Task: estimate the r2SCAN result for Ga₂Pd₄Y₂La (C2/m, no. 12).
Answer: partial DOS of La 5d states at E_F per eV and La atom 0.87, partial DOS of La 4f states at E_F per eV and La atom 0.090, partial DOS of Y 4d states at E_F per eV and Y atom 0.81, partial DOS of Pd 4d states at E_F per eV and Pd atom 0.24, partial DOS of Ga 4s states at E_F per eV and Ga atom 0.037 and partial DOS of Ga 4p states at E_F per eV and Ga atom 0.70

Task: estimate the r2SCAN result for CdAsP (I2₁2₁2₁, no. 24).
Answer: NN As–P separation 2.33 angstrom and NN Cd–P separation 2.62 angstrom